LDA gives VSSe (space group P-6m2) (spins ferromagnetic) an electronic DOS in a window of about ±0.2 eV centered on the Fermi energy of 0.965 states/eV per atom, a near-E<sub>F</sub> spin polarization of -5.44 % and a maximum site-projected spin moment of 0.294 μB.
PBEsol gives Ba<sub>2</sub>PbSnSe<sub>6</sub> (space group P4/mmm) (remark: doubtful) an electronic DOS in a window of about ±0.2 eV centered on the Fermi energy of 0.591 states/eV per atom.
PBE predicts that a sheet of ReMoS4 has an electronic DOS in a window of about ±0.2 eV centered on the Fermi energy of 0.495 states/eV per atom.
PBE+D3(BJ) gives AuTe2Cl (space group Cmcm) (-0.5% uniaxial strain along [100]) (remark: doubtful) an electronic DOS in a window of about ±0.2 eV centered on the Fermi energy of 0.118 states/eV per atom.